Simulation summary

We ran r2SCAN with HSE06 band edges on Ir on Al's site in InAl3P4 (P-43m) (an ordered alloy, in the growth that favours it most, with chemical potentials relative to the elements of -1.21 eV for Ir and -0.86 eV for Al) (remark: not checked against measurements) and found that its defect formation energy of the +3 charge state for EF at the valence band edge is 2.20 eV, its defect formation energy of the +2 charge state for EF at the valence band edge is 1.60 eV, its defect formation energy of the +1 charge state for EF at the valence band edge is 1.98 eV, its defect formation energy of the 0 charge state for EF at the valence band edge is 2.93 eV, its defect formation energy of the -1 charge state for EF at the valence band edge is 4.60 eV and its defect formation energy of the -2 charge state for EF at the valence band edge is 6.82 eV. We ran PBEsol on the band of the antisymmetric Si-O stretch of O bonded to two Si (one mode per cell) at the reacting site after the step O-H* + SiMe3(NEt2) → O-SiMe2(NEt2)* + CH4 on α-cristobalite SiO2(101) with 4.9 single silanols per nm² (1.6 nm² cell) (remark: the product may have lower forms) and found that its bond length averaged over the stretching bonds is 1.629 Å. When a C atom (bonded to 3 H and C; one of 4 alike) of intact adsorbed Zr(NEtMe)4 on clean Cu(111) surface (adsorbate coverage of 0.67 per nm²) is calculated with PBEsol ΔSCF on r2SCAN+rVV10 geometries (remark: not checked against measurements; the hole is probably overscreened in this small cell; a charge-transfer final state, so the main line may lie higher), the core-level C 1s binding-energy shift (relative to C bonded to 3 H and C in gaseous Zr(NEtMe)4, after adding the adsorbate-free surface's work function) is 0.44 eV. When isolated Mn(ads) on biaxially strained Ru(0001) (ε = −3%, compressive) is calculated with r2SCAN+rVV10 (remark: this method missed its lab check on metal adatoms), the adatom adsorption energy, E_ads = E(slab+atom) − E(slab) − E(atom) is -3.531 eV.